{"compound": "4H-carborundum", "system": "Gd-on-Si substitution, at the 2a Wyckoff position with 4 C nearest neighbours, average distance 1.88 Å", "method": "r2SCAN", "nearest-neighbour distance d_NN of Gd (neighbour: C), charge +1 [Å]": 2.23, "Gd dopant offset from the lattice site at q = +1 [Å]": 0.20, "nearest-neighbour distance d_NN of Gd (neighbour: C), charge -1 [Å]": 2.23, "Gd dopant offset from the lattice site at q = -1 [Å]": 0.05}